Calculated properties

Co3Ga2Ge2 (Immm) was studied in r²SCAN, where its unit-cell edge length a equals 3.888 Å, its length of lattice vector b equals 4.030 Å, its c-axis lattice parameter equals 11.50 Å, its D_calc equals 8.504 g/cm³, its average nearest-neighbor distance ⟨dNN⟩ equals 2.380 Å and its shortest interatomic contact equals 2.357 Å.
Within r²SCAN, In4Ga2N5As (P1) is found to have a unit-cell edge length a of 3.488 Å, a length of lattice vector b of 5.869 Å and a c-axis lattice parameter of 9.433 Å.